glassy InGaZnO4, nearest metal to an H on metal at an O vacancy holding two H (charge 0) / HSE06 on r2SCAN geometries (remark: such values missed their lab check; a learned potential made the glass; some sites aren't minima in HSE06; some sites include a lasting rearrangement of the glass) / average absolute value of e²qQ/h (C_Q) for ⁶⁷Zn at 14 such sites occupied by zinc 18.6 MHz / lower end of the range of ⁶⁷Zn C_Q magnitudes across 14 sites occupied by zinc 11.2 MHz / ⁶⁷Zn NMR quadrupolar coupling magnitude abs(C_Q), highest of 14 Zn sites 34.3 MHz / standard deviation (1σ) of the magnitude of the ⁶⁷Zn quadrupolar coupling constant C_Q over 14 Zn sites 7.0 MHz / size of the quadrupole coupling C_Q of ⁶⁷Zn (mean over the 8 sites where it's bonded to 3 O and 1 H) 19.6 MHz / size of the quadrupole coupling C_Q of ⁶⁷Zn (mean over the 3 sites where it's bonded to 4 O and 1 H) 14.5 MHz